First-principles data

perovskite CaCoH3 by PBE => net magnetization 0.0 μB/atom
Cs2Ni3S4 (Fmmm) by r²SCAN+rVV10 => average volume per atom 24 Å³/atom
Pd6HgAl (No. 123) by r2SCAN => net magnetization 0.0 μB/atom
BiBO3 (R3m) by HSE06 => calculated electronic band gap 4.4 eV
Rb2TlLuF6 (P21/c) by HSE06 => calculated electronic band gap 6.4 eV
KBaRuH7 (No. 113) by HSE06 => calculated minimum direct energy gap 3.91 eV
A15 Nb3Sn (Pm-3n) by r2SCAN => bulk modulus B 173 GPa [lab value: bulk modulus 165 GPa (A15, 35 K, adiabatic)]
Ni3Fe2TiO8 (P4332) by r²SCAN+U => ρ 5.29 g cm⁻³, ΔE vs. competing phases 5 meV atom⁻¹
ScNi2B2 (I4/mmm) by r2SCAN => ρ 6.05 g cm⁻³, ΔE vs. competing phases 17 meV atom⁻¹, cohesive energy (E_coh) 5.75 eV atom⁻¹, N(E_F) 0.60 per eV per atom
BaAl2Sb2O7 (No. 155) by r2SCAN => ρ 4.39 g cm⁻³, ΔE vs. competing phases 1 meV atom⁻¹, cohesive energy (E_coh) 5.40 eV atom⁻¹
Na2AuNbO2 (No. 187) by r2SCAN => average volume per atom 14 Å³/atom
TlFe4S4 (No. 139) by r²SCAN+rVV10 => ρ 5.56 g cm⁻³, ΔE vs. competing phases 51 meV atom⁻¹, cohesive energy (E_coh) 4.27 eV atom⁻¹, N(E_F) 0.59 per eV per atom